First-principles data

At the r2SCAN+rVV10 level, Co2LuSiC (space group Cmcm, No. 63) shows a calculated bandgap energy of 0.00 eV.

At the r²SCAN level, Th3Li2As2O4 (space group I4/mmm, No. 139) shows a calculated bandgap energy of 1.16 eV.